Calculated properties

According to GGA-PBEsol, Mn$_{2}$PdNiLa$_{2}$Ge$_{4}$ in C222 has an E$_{mix}$ (ref. LaPdMnGe$_{2}$ and LaNiMnGe$_{2}$, both I-4m2) of -2.845 meV atom⁻¹, a Voigt-Reuss-Hill Poisson ratio ν$_{VRH}$ of 0.291, a longitudinal sound speed in the polycrystalline material of 4.778 km s⁻¹, a speed of sound (shear waves, polycrystal) of 2.595 km s⁻¹ and a Debye characteristic temperature from elastic data of 328.4 K.